{"compound": "SnZrNb2S8", "space_group": "P3m1", "system": "neutral Nb vacancy (site 1 of 2), 48-atom cell, from the pure elements", "method": "LDA", "remark": "doubtful: it includes the strain energy of another functional's geometry", "formation energy [eV]": 4.80}
{"compound": "BaNbNiAs2", "space_group": "I-4m2", "system": "neutral nickel interstitial (Ni_i), 25-atom supercell, referenced to the pure elements", "method": "LDA", "remark": "doubtful: it includes the strain energy of another functional's geometry", "formation energy [eV]": -0.49}
{"compound": "MgInAlO4", "space_group": "Cm", "system": "neutral oxygen interstitial (O_i), 28-atom supercell, referenced to the pure elements", "method": "r2SCAN", "formation energy [eV]": 1.50}
{"compound": "Sc3Zr3MnAs2", "space_group": "P31m", "system": "neutral zirconium interstitial (Zr_i), 27-atom supercell, referenced to the pure elements", "method": "r2SCAN", "remark": "doubtful: it includes the strain energy of another functional's geometry", "formation energy [eV]": 3.79}
{"compound": "Zr8In2C3N3", "space_group": "P-3m1", "system": "neutral carbon vacancy (V_C) (site 2 of 2), 48-atom supercell, referenced to the pure elements", "method": "SevenNet-l3i5 (machine-learned potential)", "formation energy [eV]": 1.86}
{"compound": "ordered In0.625Al0.375As", "space_group": "Cm", "system": "neutral arsenic vacancy (V_As) (site 7 of 8), 32-atom supercell, referenced to the pure elements", "method": "PET-OMat-S (machine-learned potential)", "formation energy [eV]": 2.35}
{"compound": "ordered Ba0.25Ca0.75Se", "space_group": "P4/mmm", "system": "neutral barium vacancy (V_Ba), 32-atom supercell, referenced to the pure elements", "method": "PBEsol", "formation energy [eV]": 6.33}
{"compound": "MgHg2Te3", "space_group": "P3m1", "system": "neutral Mg vacancy (site 1 of 2), 48-atom cell, from the pure elements", "method": "SevenNet-0+D3(BJ) (machine-learned potential)", "formation energy [eV]": 2.08}
{"compound": "MgCdZnS3", "space_group": "Cm", "system": "neutral hydrogen interstitial (H_i), 36-atom supercell, referenced to the pure elements", "method": "HSE06", "remark": "doubtful: it includes the strain energy of another functional's geometry", "formation energy [eV]": 2.35}
{"compound": "SrAs2S4", "space_group": "P1", "system": "neutral copper interstitial (Cu_i), 35-atom supercell, referenced to the pure elements", "method": "MACE-MPA-0 (machine-learned potential)", "formation energy [eV]": -0.15}
{"compound": "NbW3S6Se2", "space_group": "P-6m2", "system": "neutral tungsten interstitial (W_i), 36-atom supercell, referenced to the pure elements", "method": "HSE06", "remark": "doubtful: it includes the strain energy of another functional's geometry", "formation energy [eV]": 1.95}
{"compound": "YZr2Ga9", "space_group": "P4/mmm", "system": "neutral gallium vacancy (V_Ga) (site 3 of 4), 24-atom supercell, referenced to the pure elements", "method": "HSE06", "remark": "doubtful: it includes the strain energy of another functional's geometry", "formation energy [eV]": 0.75}
{"compound": "ZrMo2Se4Te2", "system": "neutral Mo vacancy (next to 5 Se and 1 Te) in a sheet, 27-atom cell, from the pure elements", "method": "PBEsol", "formation energy [eV]": 4.23}
{"compound": "Ti4TaV3C4", "space_group": "R3m", "system": "neutral vanadium vacancy (Vac_V), 24-atom supercell, referenced to the pure elements", "method": "r2SCAN+SOC", "remark": "doubtful: it includes the strain energy of another functional's geometry", "formation energy [eV]": 3.74}
{"compound": "TaW3Mo2N6", "space_group": "Cm", "system": "neutral tantalum on the tungsten site (Ta_W) (site 3 of 3), 36-atom supercell, referenced to the pure elements", "method": "MACE-MPA-0 (machine-learned potential)", "formation energy [eV]": -1.56}
{"compound": "Zr2Sb", "space_group": "I4/mmm", "system": "neutral zirconium vacancy (V_Zr) (5-fold site), 30-atom simulation cell, Zr-rich chemical potentials", "method": "PBEsol", "formation energy [eV]": 2.14}
{"compound": "Nb3As2P", "space_group": "Imm2", "system": "neutral P-on-As antisite (site 2 of 3), 36-atom cell, from the pure elements", "method": "PBEsol", "formation energy [eV]": -0.61}
{"compound": "TaMo3Se6Te2", "space_group": "Cm", "system": "neutral Te-on-Mo antisite (site 1 of 3), 24-atom cell, from the pure elements", "method": "r2SCAN", "remark": "doubtful: it includes the strain energy of another functional's geometry", "formation energy [eV]": 4.33}
{"compound": "NbVRu2", "space_group": "P4/mmm", "system": "neutral niobium vacancy (Vac_Nb), 32-atom supercell, referenced to the pure elements", "method": "PET-OMat-S (machine-learned potential)", "formation energy [eV]": 2.49}
{"compound": "iron(II) molybdate (FeMoO4)", "space_group": "F-43m", "system": "neutral molybdenum on the iron site (Mo_Fe), 24-atom supercell, referenced to the pure elements", "method": "PBEsol", "formation energy [eV]": 1.03}
{"compound": "Ba2MgF6", "space_group": "P-3m1", "system": "neutral oxygen interstitial (O_i), 27-atom supercell, referenced to the pure elements", "method": "LDA", "remark": "doubtful: it includes the strain energy of another functional's geometry", "formation energy [eV]": 2.52}
{"compound": "Na5GaGe2", "space_group": "P21/m", "system": "neutral sodium vacancy (V_Na) (13-fold site), 32-atom supercell, referenced to the pure elements", "method": "PBEsol", "formation energy [eV]": 0.97}
{"compound": "Ta3Ru", "space_group": "Fm-3m", "system": "neutral tantalum vacancy (V_Ta) (next to 4 Ru and 4 Ta), 32-atom simulation cell, Ru-rich chemical potentials", "method": "TM", "remark": "doubtful: it includes the strain energy of another functional's geometry", "formation energy [eV]": 4.08}
{"compound": "CuSnBi", "space_group": "F-43m", "system": "neutral Bi-on-Cu antisite, 24-atom cell, from the pure elements", "method": "PET-OMAD-S (machine-learned potential)", "formation energy [eV]": 1.14}
{"compound": "Ga3Al3As4Sb2", "space_group": "Pmm2", "system": "neutral gallium on the antimony site (Ga_Sb) (site 2 of 2), 24-atom supercell, referenced to the pure elements", "method": "PBEsol", "formation energy [eV]": 1.42}
{"compound": "ScZn2Ga", "space_group": "P4/mmm", "system": "neutral scandium on the zinc site (Sc_Zn), 32-atom supercell, referenced to the pure elements", "method": "HSE06", "remark": "doubtful: it includes the strain energy of another functional's geometry", "formation energy [eV]": 0.30}
{"compound": "HfIrRhSn", "space_group": "I-4m2", "system": "neutral hafnium vacancy (V_Hf), 32-atom supercell, referenced to the pure elements", "method": "HSE06", "remark": "doubtful: it includes the strain energy of another functional's geometry", "formation energy [eV]": 3.25}
{"compound": "In2Ga3P5", "space_group": "I-4m2", "system": "neutral P vacancy (next to 4 Ga), 30-atom cell, from the pure elements", "method": "PET-OMat-S (machine-learned potential)", "formation energy [eV]": 3.18}
{"compound": "Ba3Ga4Si2", "space_group": "C2/m", "system": "neutral silicon interstitial (Si_i), 27-atom supercell, referenced to the pure elements", "method": "SevenNet-0 (machine-learned potential)", "formation energy [eV]": 0.68}
{"compound": "Mg2Rh", "space_group": "Cmcm", "system": "neutral nitrogen interstitial (N_i), 36-atom simulation cell, Mg-rich chemical potentials", "method": "r2SCAN+D3(BJ)-ATM", "remark": "doubtful: it includes the strain energy of another functional's geometry", "formation energy [eV]": 0.09}
{"compound": "Na3LiWO5", "space_group": "P-1", "system": "neutral Na-on-Li antisite, 40-atom cell, from the pure elements", "method": "r2SCAN", "formation energy [eV]": 0.77}
{"compound": "BaMg2AgGa", "space_group": "I4mm", "system": "neutral barium vacancy (V_Ba), 25-atom supercell, referenced to the pure elements", "method": "WC", "remark": "doubtful: it includes the strain energy of another functional's geometry", "formation energy [eV]": 3.32}